Computed values

* pristine Ta-terminated θ-TaN (0001) surface, ordered monolayer of the thiol C10H5F17S (R-SH → RS* + ½ H2, R = 1H,1H,2H,2H-perfluorodecyl), molecular coverage 3.36 nm⁻², 1 per periodic cell: rev-vdW-DF2 (remark: not checked against measurements) Φ_bare 5.26 eV
* amorphous-phase HfO2, θ(F) = 6.7 nm⁻², ligand transfer F* + GeCl4 → Cl* + GeFCl3, which hands Cl to a top Hf atom (originally bonded to 5 F and 1 O), lateral cell area of 1.19 nm²: ωB97M-V//r2SCAN+rVV10 (remark: not checked against measurements; one patch of a glass that a learned potential made; the surface is metastable, as it has a lower form) E_ads of the reactant prior to reaction (more negative = stronger binding) -0.78 eV, reaction energy from the separated reactants to the separated products 0.32 eV, reaction energy before product desorption, relative to the separated reactants -0.30 eV, E_des of the gaseous product 0.62 eV
* the gas-phase dissociation Co(acac)(C4H6)⁻ → Co(C4H6) + acac⁻, acac: acetylacetonato, ligand: butadiene: ωB97M-V//ωB97X-D3(BJ) (remark: not checked against measurements; a ground state's spin is unsure) dissociation energy at 0 K 2.22 eV
* orthorhombic Hf0.5Zr0.5O2 thin film between (111)-oriented TiN electrodes, with 5.6 additional oxygen atoms per square nanometer, O atom (bonded to 1 Hf at 2.07 Å and 3 Ti at 2.09 to 2.34 Å; 2.9 Å from the defect's centre; 1.3 Å outside the electrode's outer plane that the polarization points towards) at Cl on N's site (0.9 Å into the electrode from the electrode's outer plane that the polarization points towards) in a stack: r2SCAN meta-GGA (remark: one small model of the interface; the oxide has a head-to-head domain wall) O Bader charge (ground state) -1.40 e
* amorphous In-Ga-Zn oxide (In:Ga:Zn = 5:1:3), O atom (bonded to 2 In and 2 Zn; 3.39 Å from the defect) at an O vacancy with one H 2.5 Å away (charge -1; as H on metal; the missing O was bonded to 3 In and 1 Zn; the metals nearest to the vacant site are In at 1.6 Å, In at 1.8 Å, Zn at 2.7 Å, In at 2.7 Å and In at 3.3 Å): r2SCAN meta-GGA (remark: such values missed their lab check; a learned potential made the glass; metals trap two of the electrons, and in HSE06 such forms are almost never as stable as charge +1) C_Q (e²qQ/h) of ¹⁷O -1.83 MHz, electric field gradient asymmetry parameter 0.76
* clean InAs (111)B substrate with the (2×2) surface structure, reaction Al(CH3)3(g) → Al(CH3)2* + CH3* (dissociative adsorption) at two atoms of one trimer (bare As and bare As), 1.92 nm² slab cell: HSE06-D3(BJ)//r2SCAN+rVV10 (remark: r2SCAN+rVV10 missed its lab check on barriers) activation energy from the adsorbed state 1.42 eV, apparent barrier referenced to separated reactants 0.52 eV, overall activation energy, largest rise from any state to a later one 1.42 eV
* Ta (Im-3m), Fe on Ta's site at the 1/2⟨111⟩ edge dislocation, Burgers vector 1/2⟨111⟩, line along ⟨112⟩, glide plane (110), one defect per 8.0 Å of line: r2SCAN on PBEsol geometries (remark: this method missed its lab check) dislocation binding energy Eb (Eb > 0 means attraction) 0.72 eV
* reaction Al(C2H5)(EtCp)* → Al(EtCp)* + C2H5* on Al-terminated Ni2Al3(10-11): r2SCAN+rVV10//rev-vdW-DF2 (remark: this method puts whole depositions too far uphill; an adsorbate's ring lies on the surface, and has nearly left its metal) reaction energy at infinite separation of the adsorbed species -0.18 eV
* an SnS-type monolayer of PbSnSeTe (Sn and Se above, Pb and Te below), in a form with the polar displacement along the diagonal, on its own relaxed lattice: r2SCAN meta-GGA (remark: not checked against measurements) total energy with respect to the polar structure 28.51 meV per 4-atom cell
* non-crystalline Ga2O3, O atom (bonded to 4 Ga; 2.59 Å from the defect) at an O vacancy holding two H (charge +2; as one H on metal and a hydroxyl; the missing O was bonded to 3 Ga; nearest metals Ga at 1.7 Å, Ga at 2.1 Å, Ga at 2.9 Å, Ga at 3.3 Å and Ga at 3.4 Å): HSE06 on r2SCAN geometries (remark: such values missed their lab check; a learned potential made the glass) C_Q (e²qQ/h) of ¹⁷O 2.83 MHz
* otherwise clean GaN(10-10), strained by +1.5% in its plane, reaction CH3* + H* → CH4(g) (recombinative desorption) at two bonded surface atoms (Ga-CH3 and N-H), 1.35 nm² cell: rev-vdW-DF2//r2SCAN+rVV10 (remark: not checked against measurements) E_rxn to fully separated products 1.47 eV, ΔEr to the adsorbed product state, prior to desorption 1.28 eV, product desorption energy 0.19 eV
* ordinary Si-Si bond with an additional hydrogen atom close to the interface between SiO2 and fully relaxed Si0.5Ge0.5(001), d_int = 0.7 Å (in Si0.5Ge0.5, from interface #2): HISS (remark: one site in one model; a metastable level in HSE06; the passivant doesn't stay bonded at the defect; the same calculation in HSE06 missed its lab check) (0/-1) charge transition level above the VBM of Si0.5Ge0.5 0.86 eV
* amorphous HfO2 on single-layer WSe2, added Cl atom (bonded to 1 Hf at 2.38 Å; 1.2 Å into the amorphous HfO2 from the interface) at an O dangling bond (backed by one Hf) with Cl in place of the O (charge 0; 1.2 Å into the amorphous HfO2 from the interface) in a stack: r2SCAN ΔSCF on HSE06+D3(BJ) geometries (remark: atoms' shifts narrowly missed their lab check; one small model of the interface) Cl 2p3/2 BE with respect to the VBM of monolayer WSe2 (calibrated to one measured peak) 197.26 eV
* Nb (Im-3m), Ta_Nb-O_i pair, 108 atoms in the defect-free supercell: RPBE on rescaled r2SCAN geometries (remark: not checked against measurements) maximum binding energy among the configurations examined (attraction positive) 0.052 eV
* 4H-SiC (P63mc), Ag on Si's site, 4H polytype, charge +1, spin 1, on the hexagonal site of Si, about C1 symmetry, nucleus: C with 3 Si at 1.85 to 1.86 Å and 1 Ag at 2.15 Å, with the most spin, mean of 2 alike: r2SCAN on HSE06 geometries (remark: in a test radical the isotropic part was over 25% off the all-electron value) ¹³C Fermi contact term a 35.4 MHz, dipolar ¹³C hyperfine coupling constant T (A∥ = a_iso + 2T) 20.4 MHz
* HfZrO4 (Pc), nitrogen–scandium complex (NO–ScHf), polar orthorhombic phase, Hf and Zr in alternate (001) planes, charge +1, spin 1/2, on the O site with 2 Hf and 1 Zr at a mean 2.11 Å, about C1 symmetry, nucleus: Sc with 6 O at 2.00 to 2.27 Å and 1 N at 2.08 Å, part of the defect, 2.08 Å from the atom with the most spin: PBEsol on HSE06 geometries (remark: not checked against measurements) eQV_zz/h at the ⁴⁵Sc nucleus 24.1 MHz